Calculated properties

We ran r2SCAN+rVV10 on AgIn2PSe2 (I-4m2) and found that its rms displacement at 298 K (Se, c) is 0.132 Å and its rms displacement at 298 K (Se, perpendicular to c) is 0.155 Å.